Calculated properties

β-SiC, Cd atom occupying a Si lattice site by DD-RSH-CAM => shortest Cd–C bond length, q = +1 2.18 Å, distance of the Cd atom from the lattice site, charge +1 0.00 Å, shortest Cd–C bond length, q = 0 2.12 Å, distance of the Cd atom from the lattice site, charge 0 0.04 Å, shortest Cd–C bond length, q = -1 2.14 Å, distance of the Cd atom from the lattice site, charge -1 0.03 Å